| compound | symmetry | system | functional | calculated band gap [eV] |
|---|---|---|---|---|
| orthorhombic NaLiTe(010) slab | Pnma | d_slab = 4.6 Å | GW (G0W0 from PBEsol) | 3.95 |